DFT results

1. GaGe2Te in R3m, temperature: 300, doping: 20: scattering in proportion to the density of states in r2SCAN with spin-orbit coupling Seebeck coefficient with 10²⁰ electrons per cm³ at 300 K, with scattering in proportion to the density of states 22 μV/K, Seebeck coefficient with 10²⁰ holes per cm³ at 300 K, with scattering in proportion to the density of states 16 μV/K
2. rhombohedral Mg5SiSb2 in R-3m, #166, temperature: 300, doping: 20: scattering in proportion to the density of states in r2SCAN with spin-orbit coupling Seebeck coefficient with 10²⁰ electrons per cm³ at 300 K, with scattering in proportion to the density of states -36 μV/K, Seebeck coefficient with 10²⁰ holes per cm³ at 300 K, with scattering in proportion to the density of states 21 μV/K
3. rhombohedral Sb4Te2Se in R-3m, #166, temperature: 300, doping: 20: scattering in proportion to the density of states in r2SCAN with spin-orbit coupling Seebeck coefficient with 10²⁰ electrons per cm³ at 300 K, with scattering in proportion to the density of states -80 μV/K, Seebeck coefficient with 10²⁰ holes per cm³ at 300 K, with scattering in proportion to the density of states -6 μV/K
4. rhombohedral RbAcO2 in R-3m, #166, temperature: 300, doping: 20: scattering in proportion to the density of states in r2SCAN with spin-orbit coupling Seebeck coefficient with 10²⁰ electrons per cm³ at 300 K, with scattering in proportion to the density of states -19 μV/K, Seebeck coefficient with 10²⁰ holes per cm³ at 300 K, with scattering in proportion to the density of states 183 μV/K
5. Li4CeSi2 in R-3m, temperature: 300, doping: 20: scattering in proportion to the density of states in r2SCAN with spin-orbit coupling Seebeck coefficient with 10²⁰ electrons per cm³ at 300 K, with scattering in proportion to the density of states -9 μV/K, Seebeck coefficient with 10²⁰ holes per cm³ at 300 K, with scattering in proportion to the density of states 115 μV/K
6. tetragonal TlInSe2 in I4/mcm, temperature: 300, doping: 20: scattering in proportion to the density of states in r2SCAN Seebeck coefficient with 10²⁰ electrons per cm³ at 300 K, with scattering in proportion to the density of states -35 μV/K, Seebeck coefficient with 10²⁰ holes per cm³ at 300 K, with scattering in proportion to the density of states 48 μV/K
7. trigonal TbAlGeTe in P3m1, #156, temperature: 300, doping: 20: scattering in proportion to the density of states in PBEsol with spin-orbit coupling Seebeck coefficient with 10²⁰ electrons per cm³ at 300 K, with scattering in proportion to the density of states -3 μV/K, Seebeck coefficient with 10²⁰ holes per cm³ at 300 K, with scattering in proportion to the density of states 39 μV/K
8. α-AgGaO2 in R-3m, temperature: 300, doping: 20: scattering in proportion to the density of states in r2SCAN with spin-orbit coupling Seebeck coefficient with 10²⁰ electrons per cm³ at 300 K, with scattering in proportion to the density of states -30 μV/K, Seebeck coefficient with 10²⁰ holes per cm³ at 300 K, with scattering in proportion to the density of states 253 μV/K
9. rhombohedral NaBiSe2 in R-3m, #166, temperature: 300, doping: 20: scattering in proportion to the density of states in r2SCAN with spin-orbit coupling Seebeck coefficient with 10²⁰ electrons per cm³ at 300 K, with scattering in proportion to the density of states -8 μV/K, Seebeck coefficient with 10²⁰ holes per cm³ at 300 K, with scattering in proportion to the density of states 290 μV/K